formula; symmetry; theory; E(VB) − E(VB−1) [eV]
BaSrPtO3; C2/m, #12; DFT-r2SCAN; 0.15
CsLaZnTe3; Cmcm, #63; r²SCAN+rVV10; 0.00
Sr3MoO6; R-3, #148; DFT-r2SCAN; 0.00
BaHgBr4; I4_1/a, #88; r²SCAN+rVV10; 0.00